Calculations on 2H-MoS$_{2}$ (P63/mmc) with a substitutional P_S density of 5.8×10²⁰ cm⁻³ (1.56% of the S sublattice) (bulk layered material, ordered neutral dopants, lattice constants fixed at pristine r2SCAN+rVV10 values, SOC neglected) with TASK on r²SCAN+rVV10 geometries (remark: not checked against measurements) yield an energy of the conduction valley at K relative to the valley between Γ and K (undoped host) of -0.072 eV and a change on doping in the energy of the conduction valley at K relative to the valley between Γ and K of 0.005 eV.